1. amorphous SiO₂ with 4.1 OH per 100 Å² of surface, H2O adsorbed on a full inhibitor layer of benzotriazole (bound by benzotriazole + OH* → C6H4N3* + H2O; 2.1 per nm²), 10 Pa gas pressure, 1.45 nm² cell: transition-state theory on HSE06-D3(BJ)//r²SCAN+rVV10 (remark: r2SCAN+rVV10 missed its lab check on layers' densities and losses; one patch of a glass that a learned potential made; the slab has a lower form) log₁₀ of the equilibrium fractional surface coverage of the undissociated molecule at 250 °C, reactions excluded -6.8
2. [PtCl₂(OH)₄]2− in water, oct., spin mult. 1: B3LYP-D4/C-PCM with no outer waters Pt–Cl bond length 2.387 Å, shortest Pt–O(hydroxo) bond distance 2.011 Å, maximum Pt–OH bond distance 2.033 Å
3. bare Mo(110), Mo(CO)6 adsorbed on a full inhibitor layer of (dimethylamino)trimethylsilane (bound by SiMe3(NMe2) → SiC5H14N* + ½ H2; 2.0 per nm²), 1.54 nm² cell: transition-state theory on optB88-vdW//r²SCAN+rVV10 (remark: not checked against measurements; it binds more strongly between the inhibitors; its electronic state is in doubt; with estimated vibrations) 150 °C rate constant for desorption as the intact molecule, as log10(k/s⁻¹) 12.6
4. hydroxylated ZrO₂(1̄11) in the monoclinic phase, with 4.5 bridging OH/nm², HfCl4 adsorbed on a full inhibitor layer of aniline (bound by aniline + OH* → C6H6N* + H2O; 2.3 per nm²), less one molecule per cell,, in-plane cell area 1.33 nm²: transition-state theory on rev-vdW-DF2//r²SCAN+rVV10 (remark: not checked against measurements; with estimated vibrations) Arrhenius desorption activation energy of the intact molecule at 250 °C 2.32 eV, 150 °C rate constant for desorption as the intact molecule, as log10(k/s⁻¹) -10.4, 250 °C rate constant for desorption as the intact molecule, as log10(k/s⁻¹) -5.1, 350 °C rate constant for desorption as the intact molecule, as log10(k/s⁻¹) -1.5
5. decomposition of surface-bound CH₂CHCHCH₂O to surface-bound CH₂CHCHCH₂ and oxygen adatom on Ir(211): rev-vdW-DF2 C–O distance in the transition state, breaking bond 2.20 Å, imaginary frequency of the transition state (magnitude, rigid slab) 249 cm-1, Q_ads^TS (Bader, net) -0.55 e, zero-point energy correction to the forward activation energy -0.08 eV
6. 4H-CSi, native C interstitial complexed with a B atom occupying a C lattice site, most stable geometry for each charge state: HSE06 (remark: not checked against measurements) change in defect formation energy at -1.5% volumetric strain under hydrostatic deformation, charge state -1, Fermi level at the VBM 335 meV, change in defect formation energy at +1.5% volumetric strain under hydrostatic deformation, charge state -1, Fermi level at the VBM -329 meV, change in defect formation energy at -2% biaxial strain in the (001) plane for charge state -1, with the Fermi level at the VBM 748 meV, change in defect formation energy at +2% biaxial strain in the (001) plane for charge state -1, with the Fermi level at the VBM -956 meV, ΔE_form (-1% strain, uniaxial stress ∥ [100], q = -1, EF at VBM, most stable orientation) 25 meV, ΔE_form (+1% strain, uniaxial stress ∥ [100], q = -1, EF at VBM, most stable orientation) -250 meV
7. wurtzite AlN with 8.33% B on the cation sublattice, film orientation (0001), +1% biaxial strain, Al₄₄B₄N₄₈ simulation cell, one quasi-random structure: HSE06 on r²SCAN+rVV10 geometries (remark: this method missed its lab check) computed energy gap (counting any defect levels) 5.49 eV
8. free-standing (001) slab of polar orthorhombic (Pca21) HfO₂ with 6 cation layers, spontaneous polarization along c, positive termination gains 1 Cl⁻ and negative termination gains 1 H⁺, both per 26 Å²: LDA on r²SCAN+rVV10 geometries (remark: not checked against measurements) surface energy σ (mean of both faces, relative to the crystal and free HCl at 0 K) 1.29 J m⁻², energy above the monoclinic bulk (space group P21/c), with HCl referenced to the free molecule at 0 K 401.4 meV per cation, E(parent bulk) − E(monoclinic P21/c bulk) 48.6 meV per cation
9. rutile-type IrO₂: r²SCAN + spin-orbit coupling (remark: not checked against measurements) product of bulk resistivity and electron mean free path for current along a, with constant mean free path 13.2 ×10⁻¹⁶ Ω m², ρλ along the c axis at constant λ 17.9 ×10⁻¹⁶ Ω m², ρλ averaged over directions at constant λ 14.5 ×10⁻¹⁶ Ω m²
10. amorphous In-Ga-Zn oxide (In:Ga:Zn = 2:1:3), In atom (bonded to 5 O at 2.11 to 2.21 Å), defect-free, quenched sample 2: r²SCAN (remark: such values missed their lab check, which had only other elements; a learned potential made the glass) QCC C_Q for In-115 -113 MHz, quadrupolar asymmetry 0.83
11. the reaction AlO* → Al* + O* on Ru(0001): harmonic transition-state theory on RPBE//rev-vdW-DF2 log10(k1/s⁻¹), forward step, T = 200 °C 8.3, log10(k1/s⁻¹), forward step, T = 300 °C 9.1, log10(k1/s⁻¹), forward step, T = 400 °C 9.6, log10 of the backward rate constant in site⁻¹ s⁻¹ at 300 °C and unit coverages 8.4
12. B2(a) → 2 B(a) on MoSi₂(112) (tetragonal, Si termination): harmonic transition-state theory on RPBE//rev-vdW-DF2 (remark: the surface itself rearranges; an adsorbed atom has sunk below the surface; the barrier may be far too high, as the path may not begin at the reactant's lowest pose; only an estimate, as no saddle converged) log10 of the backward rate constant in site⁻¹ s⁻¹ at 300 °C and unit coverages 5.0
13. amorphous InGaZnO₄ quenched at 3 K/ps, In atom (bonded to 5 O; 3.42 Å from the defect) at interstitial H (charge +1; as a hydroxyl; nearest metals Zn at 2.4 Å, Zn at 2.5 Å, In at 2.6 Å, In at 2.8 Å and Ga at 3.3 Å): HSE06 on r²SCAN geometries (remark: such values missed their lab check, which had only other elements; a learned potential made the glass) QCC C_Q for In-115 -199 MHz
14. non-crystalline In-Zn oxide of metal composition In:Zn = 1:3, O atom (bonded to 1 In and 3 Zn; 2.57 Å from the defect) at interstitial H (charge +1; as a hydroxyl; nearest metals Zn at 2.5 Å, Zn at 2.5 Å, Zn at 2.6 Å, Zn at 2.6 Å and Zn at 2.6 Å): HSE06 on r²SCAN geometries (remark: such values missed their lab check; a learned potential made the glass; includes a lasting rearrangement of the glass) ¹⁷O quadrupole coupling constant (C_Q) 2.82 MHz
15. isolated slab with 8 metal-atom layers built from bulk P21/c Hf₀.₅Zr₀.₅O₂ in the (1̄01) orientation, alternating Hf and Zr planes, bare surfaces: PBEsol on r²SCAN+rVV10 geometries (remark: not checked against measurements) surface energy σ (mean of both faces) 1.40 J m⁻², excess energy over the monoclinic bulk crystal (space group P21/c) 383.5 meV per cation, absolute vacuum-level difference between the two surfaces 0.00 eV
16. bare TiN(100), reaction Ru(EtCp)2 → C14H17Ru* + H* (by C-H scission, on the surface's metal atoms; Ru(EtCp)2 = bis(ethylcyclopentadienyl)ruthenium) at a full inhibitor layer of acetylacetone (enol) (bound by Hacac → C5H7O2* + ½ H2; 3.4 per nm²), less one molecule per cell,, 1.78 nm² cell, gas at 10 Pa: transition-state theory on r²SCAN+rVV10 (remark: not checked against measurements; a product has no bond to the surface, and might desorb; its electronic state is in doubt; with estimated vibrations) log10 of the rate constant of the reverse reaction in s⁻¹ at 250 °C 9.5
17. amorphous In-Ga-Zn-O (In:Ga:Zn = 1:1:2), In atom (bonded to 6 O at 2.04 to 2.30 Å), quenched, defect-free, sample ID 2: LAK on r²SCAN geometries (remark: such values missed their lab check, which had only other elements; a learned potential made the glass) QCC C_Q for In-115 -298 MHz
18. dissociative electron ionisation of an isolated SF₅Br molecule into SF₅⁺, atomic bromine and 2 outgoing electrons: ωB97M-V//ωB97X-D3(BJ) (remark: not checked against measurements) thermodynamic threshold energy at 0 K 11.43 eV
19. wurtzite Al₀.₆₇Sc₀.₃₃N with 4.17% Lu on the cation sublattice, fully relaxed, single Al₃₀Sc₁₆Lu₂N₄₈ SQS, single domain: r²SCAN+rVV10 (remark: this method missed its lab check) 33 component of the piezoelectric strain tensor d 27.0 pm/V, 31 component of the piezoelectric strain tensor d -9.7 pm/V, 15 component of the piezoelectric strain tensor d -2.2 pm/V, d33,f (clamped film, along c) 13.55 pm/V
20. AlN(101̄0) surface without adsorbates, neutral In atom on Al's site, in-plane supercell area 1.23 nm²: RPBE//r²SCAN+rVV10 (remark: r2SCAN+rVV10 missed its lab check) total-energy difference E_surface layer − E_6th layer -0.88 eV, ΔE_seg(L6→L2), negative for favourable segregation -0.03 eV, segregation energy from the sixth atomic layer to the third atomic layer, negative if favourable -0.17 eV, segregation energy from the sixth to the fourth atomic layer, negative if favourable -0.03 eV
21. wurtzite GaN with 16.7% La on the cation sublattice, film orientation (0001), -3% biaxial strain, Ga₄₀La₈N₄₈ simulation cell, one quasi-random structure: r²SCAN+rVV10 (remark: not checked against measurements) open-circuit longitudinal sound velocity along the c axis 7.09 km/s
22. gaseous InCl2(OMe)⁺, doublet, cation of: dichloro(methoxo)indium: ωB97X-D3(BJ) Hirshfeld charge q(In) 0.86 e, least positive chlorine partial atomic charge (Hirshfeld) -0.10 e, most positive chlorine Hirshfeld atomic charge -0.08 e, Hirshfeld charge on the methoxy ligand 0.31 e, Hirshfeld Nα − Nβ for the In atom 0.02, Hirshfeld atomic spin population of each Cl 0.00
23. hydrogen-passivated Si(100)-2×1 surface with one H bonded to each dimer Si atom, reaction Si-H* + Si2H6 → Si-SiH3* + SiH4 (ligand exchange on a hydrogen-ended surface), A_cell = 1.18 nm²: HSE06-D3(BJ)//r²SCAN+rVV10 (remark: not checked against measurements) pre-reaction adsorption energy (negative = energetically favorable) -0.54 eV, final-state energy with the by-product desorbed, referenced to the isolated reactants -0.39 eV, ΔE_rxn from separated reactants to products still adsorbed on the surface -0.62 eV, energy required to desorb the gaseous product 0.23 eV
24. polar orthorhombic (Pca21) ZrO2 with Al on 6.25% of the cation sites and compensating vacancies on 1.56% of the O sites, clamped to the polar phase's (001) plane at +1% biaxial strain, in its own lowest orientation, one quasi-random Zr30Al2O63 cell: r²SCAN+rVV10 mean qB(Al) 2.59 e, mean qB(Zr) 2.69 e, mean qB(O) -1.36 e